First-principles data

## YSc2Pt9 (P4/mmm), Mn substituting for Sc, 1 in 4
GGA-PBEsol results
density of states within about 0.4 eV of the Fermi energy: 0.692 states/eV per atom
electron spin polarization in an energy window around EF: 10.55 %
net spin magnetic moment per cell: 4.134 Bohr magnetons
maximum local spin moment: 3.862 Bohr magnetons

## BiS₃Sc (P2₁/m, #11), substitutional phosphorus on the sulfur site (P_S) (next to 3 Bi), 1 in 24
r²SCAN results
net spin magnetic moment per cell: 1 Bohr magnetons
maximum local spin moment: 0.516 Bohr magnetons

## LiCuAl2Se4 (I-4), Zn substituting for Li, 1 in 8
SG4 results
remark: doubtful
substitution energy: 2.50 eV

## Ag2Cu3In (P3m1), Zn substituting for Ag (site 3 of 4), 1 in 16
HSE results
remark: doubtful: it includes the strain energy of another functional's geometry
substitution energy: -0.23 eV

## GeMg₂O₄(0 1 0) slab (Pbam, #55), 4.5 Å film
LDA results
remark: doubtful: it includes the strain energy of another functional's geometry
γ_surf: 1.89 J/m2

## MnRuBiP3 (Pm)
MACE-MPA-0 (machine-learned potential) results
Hill-averaged shear modulus GH: 49.07 GPa
Hill Young's modulus EH: 123.8 GPa
highest phonon frequency at q = 0 for the cell used in the calculation: 351.5 cm^-1
mixing enthalpy with respect to P2/m MnRuP₄ and P2/m MnRuBi₄: 146.9 meV per atom
ν (Hill average): 0.261
longitudinal sound speed in the polycrystalline material: 4.447 km/s

## CaY2O4 (Fd-3m), V substituting for Y, 1 in 16
optB88-vdW results
net spin magnetic moment per cell: 2 Bohr magnetons
maximum local spin moment: 1.787 Bohr magnetons

## LiFeAl2O6 (C2/m), Ru substituting for Fe, 1 in 5
DSH results
remark: not the ground state
net spin magnetic moment per cell: 15 Bohr magnetons
maximum local spin moment: 3.714 Bohr magnetons

## orthorhombic Cu2GeSe3 (Imm2), (010) surface, 5.8 Å film
r²SCAN results
density of states within about 0.2 eV of the Fermi energy: 0.159 states/eV per atom

## wurtzstannite Cu₂GeS₄Zn, substitutional carbon on the germanium site (C_Ge), 1 in 4
r²SCAN results
calculated maximum bandgap in the neighbourhood of the Fermi energy: 1.041 eV
calculated energy of the lowest unoccupied state relative to the highest occupied state: 1.041 eV
observed: undoped Cu2GeS4Zn (wurtz-stannite, Pmn21): band gap = 2.25 eV (direct)

## I₅Li₂Rb₃ (Immm, #71)
r²SCAN results
E_form: -1.69 eV/atom

## AlSnV₆ (Pm3̄, #200), substitutional cadmium on the aluminum site (Cd_Al), 1 in 4
HSE results
density of states within about 0.4 eV of the Fermi energy: 0.792 states/eV per atom

## Y2Ir4RhB4 (Fmmm)
HSE results
E_form: -0.91 eV/atom

## CdHg5O6 (P-1)
PBEsol+D3 results
remark: doubtful: it includes the strain energy of another functional's geometry
E_form: -0.77 eV/atom

## BRu (P6̄m2, #187), substitutional lead on the ruthenium site (Pb_Ru), 1 in 18
HSE results
substitution energy: 6.53 eV

## Hf6FeAs2 (P-62m)
mBEEF results
density of states within about 0.4 eV of the Fermi energy: 0.748 states/eV per atom